r²SCAN predicts that Fe₄Ni [I4/m] has a computed band gap of 0.00 eV.

r²SCAN predicts that pyrite-type PtBi2 [Pa-3] has a net magnetization of 0.00 μB/atom.